Computed values

At the r2SCAN level, Sr2CuAgF8 in Fmmm (remark: doubtful: two programs disagree under PBEsol) shows a largest on-site spin moment of 0.774 μ_B and a mixing energy relative to SrAgF4 and SrCuF4 in the I4/mcm structure of -16.27 meV/atom.